Calculated properties

Calculations on Al3FeZn2O8 [R-3m, rhombohedral] with r2SCAN+U yield a Zn RMS displacement per axis at 298 K of 0.066 Å, a Fe RMS displacement per axis at 298 K of 0.061 Å, an Al RMS displacement per axis at 298 K of 0.059 Å and an O RMS displacement per axis at 298 K of 0.063 Å.

With r2SCAN+rVV10, we obtain for BaSnP2Se8 [P-3] a Ba RMS displacement per axis at 298 K of 0.145 Å, a Sn RMS displacement per axis at 298 K of 0.109 Å, a P RMS displacement per axis at 298 K of 0.100 Å and a Se RMS displacement per axis at 298 K of 0.130 Å.

Calculations on In2ZnTe2Se2 [P1, triclinic] with r2SCAN+rVV10 yield a Zn RMS displacement per axis at 298 K of 0.129 Å, an In RMS displacement per axis at 298 K of 0.122 Å, a Te RMS displacement per axis at 298 K of 0.116 Å and a Se RMS displacement per axis at 298 K of 0.117 Å.

Calculations on Ni7Ca3B2 [R-3m, rhombohedral] with r2SCAN yield a Ca RMS displacement per axis at 298 K of 0.088 Å, a Ni RMS displacement per axis at 298 K of 0.074 Å and a B RMS displacement per axis at 298 K of 0.079 Å.

Calculations on Ra2H2Te [I4/mmm, tetragonal] with r2SCAN+rVV10 yield a Ra RMS displacement per axis at 298 K of 0.114 Å, a H RMS displacement per axis at 298 K of 0.175 Å and a Te RMS displacement per axis at 298 K of 0.119 Å.

With r2SCAN, we obtain for V2B3 [Cmcm, orthorhombic] a V RMS displacement per axis at 298 K of 0.046 Å and a B RMS displacement per axis at 298 K of 0.057 Å.

With r2SCAN, we obtain for AgYBaO3 [P21/m, monoclinic] an Ag RMS displacement per axis at 298 K of 0.121 Å, a Ba RMS displacement per axis at 298 K of 0.118 Å, an Y RMS displacement per axis at 298 K of 0.085 Å and an O RMS displacement per axis at 298 K of 0.101 Å.

Calculations on FeCuAg2F7 [C2/c, monoclinic] with r2SCAN+U yield an Ag RMS displacement per axis at 298 K of 0.156 Å, a Cu RMS displacement per axis at 298 K of 0.106 Å, a Fe RMS displacement per axis at 298 K of 0.091 Å and a F RMS displacement per axis at 298 K of 0.147 Å.

Calculations on gillardite (Cu3NiO6H6Cl2) with r2SCAN+U yield a Cu RMS displacement per axis at 298 K of 0.094 Å, a Ni RMS displacement per axis at 298 K of 0.086 Å, an O RMS displacement per axis at 298 K of 0.095 Å, a H RMS displacement per axis at 298 K of 0.155 Å and a Cl RMS displacement per axis at 298 K of 0.116 Å.

Calculations on Sn3Ca4GeN8 [R-3m, rhombohedral] with r2SCAN yield a Ca RMS displacement per axis at 298 K of 0.070 Å, a Sn RMS displacement per axis at 298 K of 0.057 Å, a Ge RMS displacement per axis at 298 K of 0.079 Å and a N RMS displacement per axis at 298 K of 0.070 Å.

Calculations on CaMn7O12 [Im-3] with r2SCAN+U yield a Ca RMS displacement per axis at 298 K of 0.094 Å, a Mn RMS displacement per axis at 298 K of 0.071 Å and an O RMS displacement per axis at 298 K of 0.083 Å.

Calculations on ZrSnF6 [P2/c] with r2SCAN+rVV10 yield a Zr RMS displacement per axis at 298 K of 0.079 Å, a Sn RMS displacement per axis at 298 K of 0.102 Å and a F RMS displacement per axis at 298 K of 0.117 Å.

Calculations on CaHI [P4/nmm] with r2SCAN+rVV10 yield a Ca RMS displacement per axis at 298 K of 0.112 Å, a H RMS displacement per axis at 298 K of 0.159 Å and an I RMS displacement per axis at 298 K of 0.118 Å.

With r2SCAN, we obtain for AuScO2 [R-3m] an Au RMS displacement per axis at 298 K of 0.091 Å, a Sc RMS displacement per axis at 298 K of 0.082 Å and an O RMS displacement per axis at 298 K of 0.079 Å.

Calculations on rhombohedral perovskite AlPrO3 with r2SCAN yield a Pr RMS displacement per axis at 298 K of 0.063 Å, an Al RMS displacement per axis at 298 K of 0.055 Å and an O RMS displacement per axis at 298 K of 0.073 Å.

With r2SCAN+U, we obtain for MnBaO3 [P63cm, hexagonal] a Ba RMS displacement per axis at 298 K of 0.102 Å, a Mn RMS displacement per axis at 298 K of 0.074 Å and an O RMS displacement per axis at 298 K of 0.091 Å.